{"compound": "Bi3InS6", "space_group": "No. 160", "method": "r2SCAN with spin–orbit coupling", "remark": "The undoped crystal's own electrons and holes change the coefficient by 10 μV/K or more up to 10¹⁸ per cm³ at 600 K and up to 10¹⁹ at 900 K, and the second set's often at heavier doping and lower temperature too. Those values, of which some even have their sign reversed, hang on the gap, and on giving electrons and holes the same relaxation time. r2SCAN usually makes a gap too narrow. HSE06 gives these bands a gap of 0.81 eV", "undoped Seebeck coefficient at 900 K [μV/K]": -216}
{"compound": "La3Ge3Cl2", "space_group": "No. 12", "method": "r2SCAN with spin–orbit coupling", "remark": "The undoped crystal's own electrons and holes change the coefficient by 10 μV/K or more up to 10²¹ per cm³ at 300 K, up to 10²¹ at 600 K and up to 10²¹ at 900 K, and the second set's often at heavier doping and lower temperature too. Those values, of which some even have their sign reversed, hang on the overlap, and on giving electrons and holes the same relaxation time. r2SCAN can close a real gap. HSE06 gives these bands no gap", "300 K undoped thermopower along the axis of third-highest σ [μV/K]": 1, "600 K undoped thermopower along the axis of third-highest σ [μV/K]": 0, "900 K undoped thermopower along the axis of third-highest σ [μV/K]": -2}
{"compound": "BiScTe3", "space_group": "No. 160", "method": "r2SCAN with spin–orbit coupling", "remark": "The undoped crystal's own electrons and holes change the coefficient by 10 μV/K or more up to 10¹⁹ per cm³ at 300 K, up to 10¹⁹ at 600 K and up to 10²⁰ at 900 K, and the second set's often at heavier doping and lower temperature too. Those values hang on the gap, and on giving electrons and holes the same relaxation time. r2SCAN usually makes a gap too narrow. HSE06 gives these bands a gap of 0.02 eV", "undoped Seebeck coefficient at 300 K [μV/K]": -1}
{"compound": "GeSi2S6", "space_group": "C2/c", "method": "r2SCAN with spin–orbit coupling", "undoped Seebeck coefficient at 900 K [μV/K]": -387}
{"compound": "SrInAlTe4", "space_group": "No. 125", "method": "HSE06 with spin–orbit coupling", "undoped Seebeck coefficient at 600 K [μV/K]": -624}
{"compound": "α-titanium nitride iodide", "method": "HSE06 with spin–orbit coupling", "undoped Seebeck coefficient at 300 K [μV/K]": 24, "undoped Seebeck coefficient at 600 K [μV/K]": 11}
{"compound": "WMo2Se2S4", "space_group": "P3m1", "method": "HSE06 with spin–orbit coupling", "intrinsic Seebeck coefficient along the c axis at 600 K [μV/K]": 1089, "intrinsic Seebeck coefficient along the c axis at 900 K [μV/K]": 660}
{"compound": "Bi4GeTe6S", "space_group": "P-3m1", "method": "HSE06 with spin–orbit coupling", "intrinsic Seebeck coefficient along the a axis at 300 K [μV/K]": -44, "intrinsic Seebeck coefficient along the a axis at 900 K [μV/K]": -52, "intrinsic Seebeck coefficient along the c axis at 300 K [μV/K]": -64, "intrinsic Seebeck coefficient along the c axis at 600 K [μV/K]": 222, "intrinsic Seebeck coefficient along the c axis at 900 K [μV/K]": 216}
{"compound": "stannite copper magnesium tin selenide", "method": "HSE06 with spin–orbit coupling", "undoped Seebeck coefficient at 600 K [μV/K]": -508, "undoped Seebeck coefficient at 900 K [μV/K]": -320}
{"compound": "indium monosulfide", "space_group": "No. 160", "method": "r2SCAN with spin–orbit coupling", "undoped Seebeck coefficient at 600 K [μV/K]": -418}
{"compound": "CdC6O4Cl2·3H2O", "space_group": "C2/c", "method": "HSE06 with spin–orbit coupling", "Seebeck coefficient along the maximum-conductivity direction at zero doping and T = 900 K [μV/K]": 873, "900 K undoped thermopower along the axis of second-highest σ [μV/K]": -958, "900 K undoped thermopower along the axis of third-highest σ [μV/K]": 1122}
{"compound": "Pb2Te3", "space_group": "No. 15", "method": "r2SCAN with spin–orbit coupling", "remark": "The undoped crystal's own electrons and holes change the coefficient by 10 μV/K or more up to 10¹⁸ per cm³ at 300 K, up to 10¹⁹ at 600 K and up to 10²⁰ at 900 K, and the second set's often at heavier doping and lower temperature too. Those values hang on the gap, and on giving electrons and holes the same relaxation time. r2SCAN usually makes a gap too narrow. HSE06 gives these bands a gap of 0.42 eV", "undoped Seebeck coefficient at 900 K [μV/K]": 8}